diffusion of the interstitial N along the Σ3 (112)[1-10] symmetric tilt grain boundary in CsCl-type IrAl by RPBE (remark: not checked against measurements) => energy of the defect at the boundary minus that of the same defect in bulk IrAl -1.83 eV